First-principles data

Compound	Space group	Case	Theory	Result
MoPt2-type VPt₂	Immm	-	HSE06	bulk modulus K 278 GPa
Sc₈FeRuCo₂	P422	1 + 1 superlattice	PET-OMat-S (machine-learned potential)	bulk modulus K 84 GPa
SrMgNiPdSi₂	P2/c	2 + 2 superlattice	PBEsol	near-Fermi-level density of states (DOS, window half-width ≈ 0.4 eV) 0.453 states/eV per atom
TaRhCuNi3	R3m	-	r2SCAN	formation energy per atom -0.24 eV/atom
Sb₂S₂Te	-	nanosheet, two layers, parallel, S over S	r2SCAN+rVV10	bilayer binding energy 0.158 J m-2
ordered Sc₀.₅In₀.₂₅Al₀.₂₅N	Pm	-	PET-OMAD-S+D3(BJ) (machine-learned potential)	atomic volume 13.1 Å³/atom
Mg₄La₆GaSn	Cmmm	1 + 1 superlattice	r2SCAN	near-Fermi-level density of states (DOS, window half-width ≈ 0.4 eV) 0.815 states/eV per atom
Sc₃Sb₂Te	P-3m1	-	HSE06	calculated E_gap 0.00 eV
SnPbSb₂O₄ICl	Cm	2 + 2 superlattice	HSE06	density 6.265 g cm⁻³; mean nearest-neighbour distance 2.386 Å; a 13.79 Å; b 5.612 Å; length of lattice vector c 10.90 Å; β angle of the conventional unit cell 90.51 degrees
LaYRh₂In₄	Amm2	1 + 1 superlattice	PET-OMat-S (machine-learned potential)	atomic volume 22.9 Å³/atom
PtCu3	R-3m	-	r2SCAN	atomic volume 12.7 Å³/atom
ordered MgPtAl₀.₅Ga₀.₅	P-6m2	1 + 1 superlattice	PBEsol	near-Fermi-level density of states (DOS, window half-width ≈ 0.4 eV) 0.304 states/eV per atom
K₂Na₂PoTe	P4mm	1 + 1 superlattice	PET-MAD-S 1.6 (machine-learned potential)	atomic volume 35.6 Å³/atom
Co2InS2	I4/mmm	-	vdW-DF2	near-Fermi-level density of states (DOS, window half-width ≈ 0.4 eV) 0.757 states/eV per atom; spin polarisation near the Fermi level 16.68 %; largest single-site spin moment (m_max) 0.684 μ_B
ZrCrV₄C₂	Amm2	1 + 1 superlattice	r2SCAN	average distance from Cr to its 15 nearest neighbors 2.710 Å
CuHg₂BSe₂S₂	C2	1 + 1 superlattice	PBEsol	atomic volume 20.4 Å³/atom